Sr6TiO8 in Fm-3m, La on Sr's site, in the growth that favours it most by r²SCAN with HSE06 band edges (remark: further charges may be stable; Its formation energy is below zero at every Fermi level, so either the crystal takes up this defect in bulk, or a competing phase that would limit it isn't listed) → formation energy with Fermi level in mid gap -1.47 eV